## intermetallic ZrRuCoMg (#216)
PBEsol results
wavenumber of the lowest-lying optical phonon at the Brillouin zone centre (negative if imaginary): 163.9 cm^-1

## C3H7NO2 (#2), at p = 2 GPa
LDA results
remark: doubtful
harmonic average of the effective mass of holes over crystal directions: 3.216 m_e